DFT results

LDA on r2SCAN+rVV10 geometries run on a free-standing (011) film of 2 cation layers cut from polar orthorhombic (Pmn21) HfO2, indexed on a 3.4 × 5.1 × 3.8 Å cell, bare, faces named by its polarization as cut (remark: not checked against measurements) finished: polymorph energy of the bulk from which the slab was cut, measured from the monoclinic (P21/c) bulk = 101.0 meV per cation
one-shot HSE06 on r2SCAN+rVV10 orbitals and geometries run on unsupported 4-cation-layer ZrO₂ (100) slab cleaved from the cubic Fm-3m phase, zero adsorbate coverage (remark: not checked against measurements) finished: polymorph energy of the bulk from which the slab was cut, measured from the monoclinic (P21/c) bulk = 174.4 meV per cation